rutile titanium dioxide in P42/mnm, (101) face, film thickness 9.9 Å by AM05 → electron affinity χ 4.43 eV; vs observed: TiO2 (rutile, P42/mnm): electron affinity = 3.9 eV (approximate)
gallium aluminum phosphide (GaAl2P3) in P3m1, (11-20) face, film thickness 5.8 Å by AM05 → electron affinity χ 4.94 eV
V2RuCoSi2 in Pmn21, (100) surface, 7.4 Å film by PBE → electron work function 4.67 eV
tantalum disulfide, P substituting for S (PS) in a sheet, 1 of 24 replaced by r2SCAN → unit-cell edge length a 3.390 Å, thickness t measured between outermost atomic centres 3.119 Å, average distance from the dopant site to its 3 nearest neighbors 2.451 Å, relative variation of the area per atom 0.293 %
orthorhombic chromium monoboride, (001) face, film thickness 10.1 Å by PBEsol (remark: doubtful) → surface formation energy 4.39 J/m2
cobalt monosilicide, (001) film, thickness of about 9 Å, with substitution of the outermost Co by Pd by PBEsol → N(E_F) 0.352 states/eV per atom
MoAsBr, S substituting for Br (SBr) in a sheet, 1 of 12 replaced by PBEsol (remark: doubtful: the moment doesn't fit the electron count, so bands are partly filled on this k-mesh) → net magnetic moment of the simulation cell (spin only) 0.500 μB, largest atomic spin magnetic moment 0.046 μB
CoAg intermetallic in P-6m2 by PBE → density of states N(E) averaged over approximately E_F ± 0.2 eV 0.985 states/eV per atom, average Fermi velocity 3.411 10⁵ m/s, spin polarization near the Fermi level -69.75 %, largest atomic spin magnetic moment 1.843 μB
Al2Ti in Fm-3m, (111) surface, 17.8 Å film by vdW-DF-cx → density of states N(E) averaged over approximately E_F ± 0.2 eV 0.842 states/eV per atom
CdZn2O3 in Cmc21, neutral Cd interstitial, 24-atom cell, from the pure elements by r2SCAN → energy of formation 3.36 eV
zinc oxide, (10-10) face, film thickness 11.2 Å by PBEsol → average nearest-neighbor distance 1.921 Å, z_max − z_min of the slab's atomic positions 9.369 Å, shortest interatomic distance 1.847 Å
gallium aluminum antimonide (Ga2Al3Sb5) in Imm2 by r2SCAN → mean atomic volume 29.3 Å3/atom